## Cu(CF2C(O)CHC(CF3)O) adsorbed on Al/Cu-terminated η2-CuAl(001) (axes b < c < a)
rev-vdW-DF2 results
Bader charge on the adsorbate (net): -2.20 e
adsorption-induced work function shift Δφ for a surface area of 1.48 nm² per adsorbate: 0.46 eV
highest harmonic vibrational frequency of the adsorbate: 3115 1/cm

## NH2 adsorbed on the Mo(110) surface with 2.3 preadsorbed acetylacetonate ligands per nm², 1.75 nm² cell, acac: acetylacetonate
rev-vdW-DF2 results
remark: the layer rearranges into a lower form than its reference
Bader charge on the adsorbate (net): -0.52 e
ΔWF on adsorption: -0.12 eV
highest harmonic vibrational frequency of the adsorbate: 3410 1/cm

## SiHI2* on acac-precovered NiSi(111) (mixed Ni–Si termination, 1.9 acac ligands/nm²), 1.54 nm² cell, acac: acetylacetonate
rev-vdW-DF2 results
Bader charge on the adsorbate (net): -0.22 e
ΔWF on adsorption: 0.28 eV
highest harmonic vibrational frequency of the adsorbate: 2139 1/cm

## Al(dmap) adsorbed on Al-terminated Ni2Al3(10-11), dmap: 1-dimethylamino-2-propoxide
rev-vdW-DF2 results
Bader charge on the adsorbate (net): -0.53 e
adsorption-induced work function shift Δφ for a surface area of 1.21 nm² per adsorbate: -1.46 eV
highest harmonic vibrational frequency of the adsorbate: 3033 1/cm

## CCCHCHO adsorbed on Ir(100)
rev-vdW-DF2 results
Bader charge on the adsorbate (net): -0.87 e
adsorption-induced work function shift Δφ for a surface area of 1.19 nm² per adsorbate: -0.37 eV
highest harmonic vibrational frequency of the adsorbate: 3037 1/cm

## acetic acid adsorbed on Ge(110), with one H on each top Ge atom, not dissociated, surface concentration 0.74E14 cm-2
r2SCAN+rVV10 results
Bader charge on the adsorbate (net, positive for electron loss): -0.03 e
vacuum energy level shift on adsorption: -0.15 eV

## atomic H adsorbed on Rh(100)
rev-vdW-DF2 results
Bader charge on the adsorbate (net): -0.16 e
adsorption-induced work function shift Δφ for a surface area of 1.16 nm² per adsorbate: 0.04 eV
highest harmonic vibrational frequency of the adsorbate: 1284 1/cm

## HBr adsorbed on an α-cristobalite SiO2(101) slab carrying 4.9 Si-H per nm², not dissociated, surface concentration 0.61E14 cm-2
r2SCAN+rVV10 results
Bader charge on the adsorbate (net, positive for electron loss): -0.01 e
vacuum energy level shift on adsorption: 0.17 eV

## SiH3(NMe2) adsorbed on β-Si3N4(0001) with 6.0 Cl and 6.0 NH per nm², not dissociated, surface concentration 0.67E14 cm-2
r2SCAN+rVV10 results
Bader charge on the adsorbate (net, positive for electron loss): 0.01 e
vacuum energy level shift on adsorption: -0.08 eV

## Hf(HN(CH3)2)(N(CH3)2)CpN adsorbed on Hf/N-terminated HfN(100)
rev-vdW-DF2 results
remark: some starts fell apart, so it may be short-lived
Bader charge on the adsorbate (net): -2.19 e
adsorption-induced work function shift Δφ for a surface area of 1.54 nm² per adsorbate: -0.65 eV
highest harmonic vibrational frequency of the adsorbate: 3332 1/cm

## SiH2I adsorbed on a silicon-terminated NbSi2(10-12) slab precovered with 5.2 iodine atoms per nm², cell cross-section 1.53 nm^2
rev-vdW-DF2 results
remark: the surface itself rearranges; an adsorbed state may be short-lived
Bader charge on the adsorbate (net): -0.09 e
ΔWF on adsorption: 0.17 eV
highest harmonic vibrational frequency of the adsorbate: 2147 1/cm

## O3 on fluorinated monoclinic ZrO2(001) with F_br at 7.5 nm⁻², not dissociated, surface concentration 0.93E14 cm-2
r2SCAN+rVV10 results
Bader charge on the adsorbate (net, positive for electron loss): -0.06 e
vacuum energy level shift on adsorption: -0.36 eV

## SiHCl3 adsorbed on Ru/Si-terminated CsCl-type RuSi(110) precovered with 16.5 Ru per nm², cell cross-section 0.97 nm^2
rev-vdW-DF2 results
remark: the program warned about an electronic state; an adsorbed state may be short-lived; it may split as it lands
Bader charge on the adsorbate (net): 0.00 e
ΔWF on adsorption: -1.20 eV
highest harmonic vibrational frequency of the adsorbate: 2219 1/cm

## SiH3SiHSiH3* on (CH3)3CN-precovered Si-terminated t-MoSi2(112) (2.4 (CH3)3CN per nm²), cell cross-section 1.65 nm^2
rev-vdW-DF2 results
remark: the layer rearranges into a higher form than its reference, and a lower one may exist
Bader charge on the adsorbate (net): -0.16 e
ΔWF on adsorption: 0.16 eV
highest harmonic vibrational frequency of the adsorbate: 2157 1/cm

## N2 on CH3/Ru(0001) at a precoverage of 5.9 CH3/nm², cell cross-section 1.02 nm^2
rev-vdW-DF2 results
Bader charge on the adsorbate (net): -0.34 e
ΔWF on adsorption: 0.41 eV
highest harmonic vibrational frequency of the adsorbate: 2058 1/cm

## CH2CCHCO adsorbed on Al/Ru-terminated RuAl(110)
rev-vdW-DF2 results
Bader charge on the adsorbate (net): -1.65 e
adsorption-induced work function shift Δφ for a surface area of 1.01 nm² per adsorbate: -0.30 eV
highest harmonic vibrational frequency of the adsorbate: 3038 1/cm